DFT results

We ran optB86b-vdW on Zr2TiN3 (P2/m) and found that its N(E) within ~0.4 eV of EF is 0.397 states/eV per atom.
When triclinic W3ZrO8 (P1, No. 1) is calculated with DFT-PBEsol, the E_form is -2.13 eV/atom.
When tetragonal Sn2Au(001) surface (I4/mmm, No. 139) (6.5 Å thick) is calculated with DFT-PBEsol, the work function is 4.45 eV.
We ran DFT-PBE on RhIrO4 (Cmmm) (remark: doubtful: it includes the strain energy of another functional's geometry) and found that its E_form is -0.83 eV/atom.
When a (001) film of TaC (about 9 Å thick, with Hf for the outermost Ta) is calculated with PW91, the N(E) within ~0.2 eV of EF is 0.258 states/eV per atom.
We ran SevenNet-l3i5 (machine-learned potential) on a neutral F vacancy defect in silver subfluoride (Ag2F) (F-rich limit, 27-atom supercell) and found that its ΔEf is 2.98 eV.
When CuGaSSe (P3m1) is calculated with PET-OMat-S (machine-learned potential), the E_form is -0.41 eV/atom.
We ran DFT-PBEsol on a (11-20) surface slab of TaN (around 7 angstroms thick, outermost tantalum swapped out for niobium) and found that its work function is 4.06 eV.
When monoclinic CuZnMg2O4 (Pm, No. 6) is calculated with DFT-PBEsol, the Zn–neighbour distance averaged over the 4 closest atoms is 1.967 Å and the Cu–neighbour distance averaged over the 4 closest atoms is 1.972 Å.
We ran MACE-MPA-0+D3(BJ) (machine-learned potential) on monoclinic ZrHf2S6 (C2/m, No. 12) and found that its lowest zone-center optical phonon frequency (negative if imaginary) is 49.12 1/cm.
We ran DFT-PBE on a neutral Li vacancy defect in ferroelectric TaLiO3 (R3c, No. 161) (40-atom simulation cell) and found that its total spin magnetic moment of the cell is 1 μ_B and its largest atomic spin magnetic moment is 0.138 μ_B.
We ran DFT-PBEsol on monoclinic AlGa2Sc3N6 (Cm, No. 8) and found that its unit-cell edge length a is 11.65 Å, its lattice parameter b is 3.347 Å, its c is 7.736 Å, its volumetric mass density is 4.297 g/cm^3, its mean NN distance is 1.962 Å and its β (conventional cell) is 99.26 degrees.
We ran PBE0@PBE on a (10-10) surface slab of AlN (thickness ≈ 14 Å) and found that its calculated lowest direct bandgap is 4.758 eV.
When rock-salt CsCl(110) surface (12.5 Å thick) is calculated with HSE06+D3(BJ), the calculated lowest direct bandgap is 5.261 eV. When bulk CsCl (Pm-3m) is measured, the band gap is 8.2 eV.
When trigonal SnO2(0001) surface (P3_221, No. 154) (10.4 Å thick) is calculated with DFT-PBEsol, the IP is 7.34 eV. Experimentally, SnO2 (P42/mnm) has an ionisation energy of 7.9 eV (valence band maximum relative to vacuum).
We ran rev-vdW-DF2 on hexagonal AlB5N6 (P-62m, No. 189) and found that its E_form is -1.17 eV/atom.
When Cd substituting for In in CuInSe2 (R3m) (1 in 7) is calculated with DFT-PBEsol, the N(E) within ~0.4 eV of EF is 0.144 states/eV per atom.
When rhombohedral TiZrPb2O6 (R3m, No. 160) is calculated with LDA+U, the atomic volume is 13.0 A^3/atom.
When a two-dimensional crystal of monoclinic HgCd2Cl6 (C2/m, No. 12) (2L) is calculated with PBE+D3(BJ), the IP is 7.67 eV.
When orthorhombic Al4P2AsSb (Pmm2, No. 25) is calculated with DFT-PBEsol, the reciprocal of the direction-averaged inverse hole effective mass is 0.364 m₀, the isotropic shear modulus μ (Hill approximation) is 39.02 GPa, the Young's modulus (Voigt–Reuss–Hill average) is 99.37 GPa, the max. Γ phonon freq. (computed cell) is 399.4 1/cm, the Hill-averaged Poisson ratio is 0.273 and the calculated Vickers hardness (empirical relation) is 5.893 GPa.
When cubic W(111) surface (Im-3m, No. 229) (7.3 Å thick) is calculated with PET-MAD-S 1.6 (machine-learned potential), the surface energy per unit area is 4.05 J/m^2. When W (Im-3m) is measured, the mean surface energy is 2.9 J/m².
We ran DFT-PBEsol on W2Mo5 (R-3m) and found that its N(E) within ~0.2 eV of EF is 0.556 states/eV per atom.
We ran DFT (LDA) on the (110) surface of RuTi (Pm-3m) (8.6 Å film) and found that its calculated energy band gap is 0.00 eV. Experiment gives bulk RuTi (B2, Pm-3m) a band gap of 0 eV (a metal, no gap).
When monoclinic ordered In0.5Ga0.5As(010) surface (Cm, No. 8) (10.5 Å thick) is calculated with DFT (LDA) (remark: doubtful: it includes the strain energy of another functional's geometry), the surface energy per unit area is 0.67 J/m^2.